Simulation summary

Q: What does r²SCAN give for Hf4Au2AlIn (P4/nmm) (2 + 2 superlattice)?
A: The V/N is 19.3 A^3/atom.

Q: What does PET-MAD-S 1.6 (machine-learned potential) give for GeRu (Pm-3m)?
A: The V/N is 13.6 A^3/atom.